Calculated properties

When the magnesium mercury oxide Mg2HgO3 [C2/m] is calculated with MACE-MPA-0+D3(BJ) (machine-learned potential), the formation energy per atom is -1.96 eV/atom.
We ran vdW-DF-cx on the point defect K_Sr (next to 12 Al, 3 Ca and 1 Sr) in ordered Sr0.75Ca0.25Al2 [R3m] (1 in 12) (remark: doubtful: it includes the strain energy of another functional's geometry) and found that its substitutional energy is 1.45 eV.